Relaxed structures from a DFT study of the aqueous equilibrium [Ba(H3SiO4)(H2O)8]⁺ ⇌ [Ba(H2SiO4)(H2O)8] + H⁺; ligand, in any protonation state: silicate

They can include metastable forms and fragments. Learned potentials proposed many of the starting structures.

A dissolved species (1 Ba, 19 H, 12 O and 1 Si atoms, charge +1, singlet), relaxed in B3LYP-D4 in a continuum of water:
33
pbc="F F F"
Ba -0.252 -0.033 0.83
O 1.739 0.629 -1.229
Si 1.183 0.661 -2.805
O 2.491 0.587 -3.813
O 0.079 -0.44 -3.067
O 0.619 2.227 -2.829
O -0.465 2.611 -0.255
O -2.014 0.032 -1.462
O -2.134 1.379 2.358
O -2.333 -1.866 1.306
O 0.075 -1.073 3.438
O 2.108 -1.69 0.867
O 0.272 -2.234 -1.111
O 1.58 1.619 2.186
H 2.511 0.076 -1.037
H 2.572 -0.204 -4.366
H 0.053 2.483 -3.573
H -0.144 2.635 -1.183
H -1.349 3.007 -0.287
H -1.336 -0.155 -2.173
H -2.662 -0.684 -1.536
H -2.794 0.97 2.938
H -1.957 2.247 2.752
H -2.799 -2.344 0.604
H -2.342 -2.468 2.067
H -0.579 -0.969 4.147
H 0.487 -1.935 3.605
H 1.727 -2.218 0.135
H 2.359 -2.331 1.548
H 0.202 -1.675 -1.942
H -0.365 -2.955 -1.216
H 1.693 2.557 1.971
H 1.775 1.553 3.133

A dissolved species (1 Ba, 17 H, 11 O and 1 Si atoms, charge +1, singlet), relaxed in B3LYP-D4 in a continuum of water:
30
pbc="F F F"
Ba 0.34 0.504 -0.733
O -0.249 -0.27 1.961
Si -0.774 -1.764 2.487
O -2.34 -1.788 1.899
O 0.2 -2.872 1.944
O -0.987 -1.736 4.133
O -0.273 -0.634 -3.225
O 1.382 -2.012 -0.21
O 2.653 0.717 -2.315
O 0.088 2.865 -2.216
O -1.247 2.208 0.936
O 2.179 1.735 0.982
O -2.236 -0.611 -0.603
H 3.088 1.996 0.767
H 0.389 -0.775 -3.92
H -2.594 -1.179 -1.302
H 0.311 2.979 -3.153
H 3.421 0.127 -2.257
H -0.956 3.084 1.232
H 1.426 -2.724 -0.865
H -0.21 -1.947 4.672
H -0.942 -1.32 -3.371
H -2.87 -2.584 2.053
H -0.536 3.58 -2.018
H -2.205 2.293 0.811
H -2.414 -1.088 0.241
H 0.946 -2.417 0.616
H 3.009 1.558 -2.642
H -0.782 0.519 2.159
H 2.186 1.559 1.936

A dissolved species (1 Ba, 15 H, 10 O and 1 Si atoms, charge +1, singlet), relaxed in B3LYP-D4 in a continuum of water:
27
pbc="F F F"
Ba 0.704 0.135 0.076
O -1.929 1.047 -0.77
Si -2.572 -0.488 -0.959
O -1.327 -1.429 -1.157
O -3.371 -0.863 0.455
O -3.641 -0.513 -2.215
O 3.338 0.434 -0.797
O 0.706 -0.748 -2.665
O -1.11 -0.581 2.114
O 1.789 -2.36 0.696
O 2.166 0.659 2.409
O 0.767 2.916 0.14
H 1.25 -1.484 -2.982
H 2.046 1.454 2.952
H 0.075 3.511 -0.188
H 2.682 -2.629 0.427
H -4.474 -0.023 -2.136
H 3.641 0.465 -1.718
H -1.204 -0.098 2.949
H -4.206 -0.417 0.664
H -2.485 1.778 -0.462
H 1.276 -3.183 0.713
H 1.554 3.474 0.235
H 2.426 -0.033 3.037
H -2.023 -0.698 1.773
H 4.056 0.832 -0.281
H -0.135 -1.157 -2.309

A dissolved species (1 Ba, 19 H, 12 O and 1 Si atoms, charge +1, singlet), relaxed in B3LYP-D4 in a continuum of water:
33
pbc="F F F"
Ba -0.136 0.539 0.354
O -0.249 -2.25 -0.281
Si 0.751 -3.113 -1.314
O -0.165 -3.754 -2.536
O 1.901 -2.115 -1.742
O 1.215 -4.513 -0.562
O 2.489 -0.606 0.365
O 0.757 0.205 -2.336
O 0.832 0.322 2.997
O -1.064 2.64 -1.425
O 1.708 2.681 0.432
O -1.694 2.499 1.685
O -2.041 -0.776 2
O -2.576 0.26 -1.167
H -1.017 -2.709 0.09
H -0.532 -3.13 -3.179
H 1.803 -4.426 0.202
H 2.409 -1.196 -0.442
H 3.254 -0.036 0.195
H 1.265 -0.655 -2.241
H 1.38 0.839 -2.72
H 0.432 0.733 3.778
H 1.783 0.302 3.187
H -0.607 2.799 -2.265
H -1.369 3.515 -1.138
H 2.47 2.716 1.029
H 1.447 3.606 0.307
H -1.5 3.448 1.636
H -1.998 2.357 2.595
H -1.994 -0.775 2.968
H -2.989 -0.781 1.798
H -2.505 1.174 -1.499
H -3.459 0.201 -0.771

A dissolved species with 12 outer waters (1 Ba, 43 H, 24 O and 1 Si atoms, charge +1, singlet), relaxed in B3LYP-D4 in a continuum of water:
69
pbc="F F F"
Ba 0.495 -0.14 -0.408
O 2.164 0.02 -2.819
Si 1.278 0.249 -4.219
O 2.242 -0.089 -5.528
O -0.063 -0.604 -4.176
O 1.074 1.887 -4.281
O 0.489 2.453 -1.673
O -1.692 0.248 -2.272
O -0.641 1.81 1.433
O -1.867 -1.427 0.574
O 0.616 -1.005 2.423
O 2.55 -2.075 0.062
O 0.18 -2.373 -2.173
O 2.09 1.782 1.169
H 2.738 -0.786 -2.777
H 2.043 -0.909 -6.001
H 0.859 2.252 -3.388
H 1.104 3.115 -1.283
H -0.42 2.834 -1.662
H -1.175 -0.045 -3.083
H -2.4 -0.416 -2.145
H -1.081 1.292 2.129
H -1.332 2.439 1.124
H -2.581 -1.467 -0.102
H -1.641 -2.369 0.752
H -0.252 -0.761 2.813
H 0.668 -1.969 2.511
H 2.216 -2.943 0.338
H 3.285 -1.862 0.698
H 0.063 -1.831 -3.004
H -0.608 -2.951 -2.118
H 1.203 2.041 1.498
H 2.531 1.363 1.941
O 4.548 -1.353 1.73
H 4.937 -2.088 2.228
H 4.058 -0.815 2.399
O -2.213 2.899 -1.846
H -2.538 2.981 -0.926
H -2.157 1.929 -2.023
O -2.055 -0.228 2.972
H -2.433 -0.798 3.659
H -2.18 -0.708 2.112
O -3.537 -1.734 -1.6
H -3.182 -2.643 -1.753
H -4.503 -1.801 -1.632
O -2.084 -4.032 -1.729
H -2.243 -4.885 -2.16
H -1.818 -4.235 -0.803
O 2.909 0.185 3.268
H 2.038 -0.268 3.14
H 2.975 0.404 4.209
O -3.498 2.226 3.265
H -2.754 2.724 3.672
H -3.126 1.326 3.146
O -1.145 -4.093 0.877
H -1.513 -4.626 1.599
H -0.185 -4.235 0.919
O 3.631 -2.229 -2.459
H 3.328 -2.269 -1.519
H 4.587 -2.08 -2.412
O 2.526 3.905 -0.492
H 2.524 3.212 0.21
H 2.334 4.734 -0.03
O -2.87 3.369 0.849
H -2.776 4.316 1.032
H -3.244 2.977 1.679
O -1.154 3.605 3.988
H -0.627 3.198 3.278
H -0.689 3.369 4.805

A dissolved species (1 Ba, 18 H, 12 O and 1 Si atoms, singlet), relaxed in B3LYP-D4 in a continuum of water:
32
pbc="F F F"
Ba -0.411 0.185 0.269
O 2.041 -0.901 0.721
Si 2.979 -1.403 -0.48
O 2.286 -1.231 -1.927
O 4.489 -0.658 -0.477
O 3.481 -2.987 -0.207
O 1.221 1.158 -1.852
O -2.294 1.126 -1.818
O -1.276 2.968 0.058
O 1.768 1.409 1.801
O -2.392 1.398 2.088
O -0.219 -1.887 -1.632
O -0.803 -1.623 2.377
O -3.265 -0.515 0.22
H 4.523 0.184 -0.953
H 2.826 -3.544 0.236
H 0.815 1.395 -2.698
H 1.684 0.268 -2.004
H -2.157 2.054 -1.551
H -2.182 1.109 -2.78
H -1.796 2.923 0.882
H -0.764 3.789 0.11
H 2.079 0.501 1.472
H 1.794 1.365 2.768
H -2.439 1.368 3.056
H -3.091 0.798 1.769
H 0.76 -1.709 -1.85
H -0.694 -1.843 -2.475
H -0.208 -2.364 2.567
H -1.647 -1.865 2.788
H -3.394 -0.096 -0.652
H -3.714 -1.372 0.175

A dissolved species (1 Ba, 16 H, 11 O and 1 Si atoms, singlet), relaxed in B3LYP-D4 in a continuum of water:
29
pbc="F F F"
Ba -0.109 -0.622 -0.1
O -1.656 1.339 -0.953
Si -1.226 2.857 -0.846
O -1.389 3.293 0.779
O 0.306 3.198 -1.326
O -2.12 3.951 -1.731
O -1.786 -2.014 -1.881
O 1.883 -0.973 -2.218
O -0.441 1.098 2.138
O 1.966 -1.492 1.732
O -1.615 -2.224 1.744
O 0.523 -3.49 0.337
O 1.841 1.192 -0.837
H 2.666 -1.526 -2.083
H -1.652 -2.092 2.704
H 2.566 1.404 -0.232
H 1.305 -3.245 0.866
H 0.325 1.317 2.689
H -1.677 -2.933 -2.17
H 2.883 -1.208 1.59
H -3.075 3.944 -1.576
H 0.969 2.435 -1.135
H -1.078 4.177 1.024
H -2.271 -1.582 -2.601
H -1.106 -3.045 1.618
H 0.816 -4.201 -0.251
H 1.836 -1.434 2.692
H 2.081 -0.088 -1.758
H -0.766 1.962 1.786

A dissolved species (1 Ba, 16 H, 11 O and 1 Si atoms, singlet), relaxed in B3LYP-D4 in a continuum of water:
29
pbc="F F F"
Ba 0.477 -0.484 0.049
O -2.117 -0.856 -0.276
Si -3.191 0.283 -0.066
O -4.756 -0.066 -0.527
O -3.35 0.542 1.589
O -2.812 1.71 -0.795
O 0.21 0.113 -2.88
O -0.759 0.242 2.492
O 0.885 -3.018 -1.104
O -0.246 1.884 -1.052
O 2.079 -1.869 1.994
O 2.497 0.941 1.65
O 3.159 0.093 -0.956
H -4.92 -0.108 -1.48
H -3.879 1.305 1.866
H 0.054 0.954 -2.336
H 1.03 0.267 -3.371
H -1.714 0.42 2.321
H -0.448 0.983 3.032
H 0.359 -3.335 -1.855
H 1.073 -3.812 -0.58
H -1.803 1.854 -0.91
H 0.143 2.77 -1.063
H 2.737 -2.561 1.829
H 2.593 -1.088 2.269
H 2.51 1.816 2.066
H 3.1 1.001 0.885
H 3.805 -0.624 -1.049
H 3.284 0.643 -1.745

A dissolved species with 12 outer waters (1 Ba, 42 H, 24 O and 1 Si atoms, singlet), relaxed in B3LYP-D4 in a continuum of water:
68
pbc="F F F"
Ba -0.285 0.134 -0.101
O 2.396 -0.38 0.508
Si 3.264 -1.349 -0.433
O 2.515 -1.739 -1.812
O 4.799 -0.739 -0.739
O 3.697 -2.743 0.393
O 1.505 1.87 -1.582
O -0.819 0.15 -2.941
O -1.824 2.595 -0.531
O 1.511 1.887 1.518
O -2.211 0.859 2.021
O 0.14 -2.49 -1.137
O -0.094 -1.497 2.264
O -2.871 -1.11 -0.539
H 4.819 0.112 -1.198
H 2.912 -3.225 0.721
H 1.228 2.749 -1.912
H 1.75 1.348 -2.379
H -1.241 0.989 -3.226
H -1.409 -0.589 -3.192
H -2.685 2.609 -0.087
H -1.298 3.299 -0.097
H 2.051 1.141 1.124
H 1.302 1.588 2.43
H -1.952 1.732 2.417
H -3.067 1.026 1.598
H 1.052 -2.263 -1.529
H -0.477 -2.675 -1.868
H 0.342 -2.346 2.024
H -0.936 -1.722 2.711
H -3.613 -0.494 -0.636
H -3.168 -1.771 0.141
O 0.873 0.523 3.872
H 0.185 0.792 4.499
H 0.502 -0.246 3.376
O -1.387 3.266 2.973
H -0.901 3.656 2.213
H -2.106 3.887 3.159
O -2.138 -2.29 -2.896
H -2.819 -2.778 -3.381
H -2.567 -1.959 -2.07
O 1.891 0.029 -3.648
H 0.911 0.008 -3.594
H 2.173 -0.653 -2.959
O -2.613 -1.433 3.403
H -2.834 -1.367 4.344
H -2.543 -0.508 3.057
O 3.423 -0.563 3.008
H 2.728 -0.159 3.554
H 3.047 -0.521 2.083
O -1.647 2.815 -3.221
H -1.877 2.777 -2.259
H -2.435 3.16 -3.667
O 0.509 4.436 -2.202
H 0.296 4.449 -1.248
H -0.281 4.049 -2.633
O -3.563 -2.93 1.339
H -3.329 -2.453 2.171
H -4.517 -3.089 1.394
O 3.345 -3.824 -3.176
H 3.185 -3.592 -4.102
H 3.043 -3.014 -2.654
O 0.161 4.098 0.737
H 0.791 3.366 0.967
H 0.595 4.925 0.995
O 1.09 -3.711 1.098
H 0.641 -3.472 0.249
H 0.833 -4.625 1.29

A dissolved species with 12 outer waters (1 Ba, 40 H, 23 O and 1 Si atoms, singlet), relaxed in B3LYP-D4 in a continuum of water:
65
pbc="F F F"
Ba -0.033 -0.285 -0.084
O -1.887 1.489 -0.993
Si -1.574 3.049 -1.08
O -1.592 3.636 0.48
O -0.13 3.391 -1.786
O -2.639 3.938 -1.992
O -1.619 -1.808 -1.922
O 2.627 -0.55 -1.657
O -0.564 1.608 1.998
O 2.062 -0.689 1.829
O -1.478 -1.7 1.936
O 0.557 -3.15 -0.001
O 1.599 1.739 -0.996
H 3.275 -0.798 -0.964
H -2.096 -1.109 2.423
H 2.146 2.181 -0.33
H 1.122 -3.41 0.742
H 0.29 1.816 2.445
H -2.069 -2.488 -1.379
H 2.867 -1.071 1.407
H -3.554 3.973 -1.68
H 0.633 2.729 -1.483
H -1.288 4.569 0.619
H -2.318 -1.207 -2.288
H -1.998 -2.413 1.513
H 1.103 -3.289 -0.815
H 1.718 -1.375 2.451
H 2.366 0.412 -1.476
H -0.876 2.436 1.557
O 1.993 -3.137 -2.33
H 2.175 -2.173 -2.239
H 1.245 -3.208 -2.973
O 1.996 1.784 2.976
H 2.144 0.869 2.627
H 2.126 1.716 3.933
O -0.705 6.208 0.734
H -0.114 6.313 1.495
H -0.11 6.212 -0.058
O -2.734 0.427 3.078
H -2.941 0.617 4.005
H -1.919 0.946 2.854
O 0.731 5.943 -1.579
H 1.694 5.931 -1.474
H 0.469 4.99 -1.701
O -3.19 0.186 -2.853
H -2.724 0.76 -2.166
H -4.12 0.17 -2.584
O 4.197 -1.667 0.406
H 5.12 -1.49 0.64
H 4.167 -2.607 0.091
O -2.125 -3.711 0.082
H -1.14 -3.756 0.053
H -2.439 -4.627 0.07
O -0.237 -3.087 -3.908
H -0.803 -2.648 -3.223
H -0.669 -3.935 -4.09
O 3.947 -4.172 -0.666
H 3.547 -4.823 -0.069
H 3.242 -3.96 -1.318
O -4.004 0.724 0.529
H -3.672 0.653 1.445
H -3.221 1.03 0
O 0.694 -2.44 3.447
H -0.145 -2.278 2.949
H 0.875 -3.386 3.342
